Formula & Symmetry & Case & Method & Magnetization M [μB/atom] \\
\hline
rhombohedral ordered Ta$_{0.25}$Nb$_{0.75}$Fe$_2$ & R3m, no. 160 & spins ferromagnetic & DFT-HSE06 & 1.7 \\
Ag2MnSeO6 & R3 & spins 120° spiral & DFT-PBEsol & 0.0 \\